Formula, Space group, Case, Functional, Remark, Result
ordered GeS₀.₂₅Se₀.₅Te₀.₂₅, Pm, "S_Se⁰ (site 1 of 2), pure-element reservoirs, 32-atom supercell", PET-OMAD-S (machine-learned potential), doubtful: it includes the strain energy of another functional's geometry, defect formation energy -0.1 eV
ordered LiAl₀.₅In₀.₅W₂O₈, C2, -, MS2, doubtful: it includes the strain energy of another functional's geometry, energy of formation -2.3 eV/atom
TiCrC₂, R3̄m, "(112̄0) face, film thickness 5.9 Å", DFT-PBEsol, doubtful, surface energy 3.1 J/m2
Al₂GaP₂As, P3m1, "(112̄0) face, film thickness 3.9 Å", DFT (r2SCAN), -, theoretical band gap 2.4 eV
ordered Hf₀.₂₅Zr₀.₂₅Ti₀.₅Si₂, Amm2, "Va_Si⁰ (site 6 of 6), pure-element reservoirs, 36-atom supercell", DFT-PBE, doubtful: it includes the strain energy of another functional's geometry, defect formation energy 1.5 eV
NaSbTe₂, P3m1, "(112̄0) face, film thickness 10.4 Å", DFT-PBEsol, "doubtful: the cells may differ in a second way, such as a distortion that only some of them made, so their differences needn't come from the stated change", surface energy 0.1 J/m2
Hf₂Al₃, Fdd2, "(100) face, film thickness 9.5 Å", DFT (r2SCAN), -, surface energy 1.9 J/m2
ordered Cs₀.₂₅Rb₀.₇₅Cl, Im3̄m, -, MACE-MPA-0 (machine-learned potential), -, shear modulus (Hill average) 9.15 GPa; Young's modulus (Hill average) 22.96 GPa; highest zone-centre vibration of the computed cell 129.6 cm⁻¹; energy of mixing from RbCl and CsCl in the Pm-3m structure 7.786 meV/atom; Poisson's ratio (Hill average) 0.254; longitudinal speed of sound in a polycrystal 2.901 km/s
Pb₂NiWO₆, Fm3̄m, -, hybrid DFT (HSE06), -, theoretical band gap 3.7 eV
3R-MoSSe, R3m, "2D slab, 2-layer stack", hybrid DFT (HSE06), doubtful, ionization energy 4.8 eV
WN, P6₃mc, "(101̄0) face, film thickness 7.5 Å", DFT-PBEsol, -, surface energy 1.6 J/m2
ordered Ga₀.₆Al₀.₄As, R3m, "(112̄0) face, film thickness 8.0 Å", DFT-PBEsol, -, electron affinity 4.2 eV
AgBiO₂, C2/m, "(010) face, film thickness 3.5 Å", hybrid DFT (HSE06), -, electron affinity 2.5 eV
Sb₃GaSe₃STe₂, Cm, -, vdW-DF-C09, -, volume 27 Å³/atom
SnSSe, Cm, "2D slab, thickness 1 layer", PBE+D3(BJ), -, theoretical smallest direct gap 0.955 eV
BaPSe₃, P2₁/c, "(010) face, film thickness 8.1 Å", HSE06@PBE, "doubtful: the step to a band edge, which was taken from another method's bands, may not hold here", theoretical smallest direct gap 0.365 eV